formula & method & remark & barrier height from the adsorbed reactant to the transition state [eV] \\
\hline
dissociation of H from adsorbed AlH$_{2}$(N(CH$_{3}$)$_{3}$), leaving AlH(N(CH$_{3}$)$_{3}$)* with H* also adsorbed, on the Al-terminated (110) facet of Al$_{3}$Ta & r²SCAN+rVV10//rev-vdW-DF2 & the same calculation in rev-vdW-DF2 missed its lab check; the saddle is mainly another motion than the bond's breaking; the top lies below the separated reactants or products & 0.55 \\